Q: What does PBE give for monoclinic ordered Ta0.5Nb0.5W [P2/m, #10] (uniaxial strain ε = +3% along [010])?
A: The maximum first-shell Ta–neighbour separation r_max is 2.851 Å and the average lateral strain is -1.065 %.

Task: estimate the PBE result for Ta2O5 [Cmmm] (+1.5% uniaxial strain along [001]).
Answer: maximum first-shell Ta–neighbour separation r_max 2.220 Å and average lateral strain -0.096 %

Q: What does PBEsol give for monoclinic ordered Ta0.6Nb0.4C [C2/m, #12] (ε_biax = +2% in the (001) plane)?
A: The maximum first-shell Ta–neighbour separation r_max is 2.257 Å and the strain component in the direction normal to (001) is -1.032 %.

Q: What does r²SCAN give for monoclinic TaNb2AsO10 [Pm, #6] (under 4 GPa pressure)?
A: The maximum first-shell Ta–neighbour separation r_max is 2.189 Å and the relative volume change is -2.270 %.

Q: What does PBEsol give for orthorhombic Ta3NbSe16I2 [F222, #22] (uniaxial strain ε = -2% along [001])?
A: The maximum first-shell Ta–neighbour separation r_max is 2.705 Å and the average lateral strain is 0.322 %.

Task: estimate the r²SCAN result for monoclinic TaVP2 [C2, #5] (ε_biax = +0.5% in the (001) plane).
Answer: maximum first-shell Ta–neighbour separation r_max 2.546 Å and strain component in the direction normal to (001) -0.217 %

Q: What does PBEsol give for M'-type yttrium tantalate (ε_biax = -0.75% in the (001) plane)?
A: The maximum first-shell Ta–neighbour separation r_max is 2.204 Å and the strain component in the direction normal to (001) is 0.519 %.

Q: What does r²SCAN give for orthorhombic TaV2CN2 [Amm2, #38] (ε_biax = -2.4% in the (001) plane)?
A: The maximum first-shell Ta–neighbour separation r_max is 2.183 Å and the strain component in the direction normal to (001) is 1.437 %.

Task: estimate the r²SCAN result for monoclinic TiTa3Nb2C3 [Cm, #8] (ε_biax = -1% in the (001) plane).
Answer: maximum first-shell Ta–neighbour separation r_max 2.189 Å and strain component in the direction normal to (001) 0.708 %